Simulation summary

| formula | space group | case | experimental value | functional | remark | result |
|---|---|---|---|---|---|---|
| ZnAl₂SnN₄ | Pm | neutral aluminum monovacancy (VAl) (site 2 of 2), 32-atom cell | - | hybrid DFT (HSE06) | - | calculated widest gap near the Fermi level 0.955 eV; calculated gap between filled and empty levels 0.137 eV; net spin moment of the cell 3 μB; largest spin moment on one atom 0.682 μB |
| LiSrBO₃ | P2₁/c | strontium-site lanthanum (LaSr), 1 in 4 | LiSrBO3 (P21/c): optical gap 5.81 eV (powder, Gd-doped phosphor study, sol-gel, diffuse reflectance) | mBJ | - | calculated widest gap near the Fermi level 3.785 eV; calculated gap between filled and empty levels 1.478 eV |
| Al₇As₅Sb₂ | I4̄m2 | neutral oxygen interstitial (Oᵢ), 28-atom cell | - | hybrid DFT (HSE06) | - | calculated widest gap near the Fermi level 1.158 eV; calculated gap between filled and empty levels 1.158 eV |
| BiGaO3 | Pcca | - | - | PBEsol0 | - | calculated widest gap near the Fermi level 3.751 eV; calculated gap between filled and empty levels 3.751 eV |
| CdHg₂STe₂ | C2 | - | - | hybrid DFT (HSE06) | - | calculated widest gap near the Fermi level 1.942 eV; calculated gap between filled and empty levels 1.942 eV |
| NaNiAsO4 | R-3 | - | - | HISS | - | calculated widest gap near the Fermi level 5.530 eV; calculated gap between filled and empty levels 5.530 eV; largest spin moment on one atom 1.774 μB |
| CaPb₂SnTe₄ | P2/m | - | - | hybrid DFT (HSE06) | - | calculated widest gap near the Fermi level 0.928 eV; calculated gap between filled and empty levels 0.928 eV |
| CrPO5 | Cc | neutral O vacancy (site 2 of 5), 28-atom cell | - | DD-r2SCANH | doubtful | calculated widest gap near the Fermi level 2.180 eV |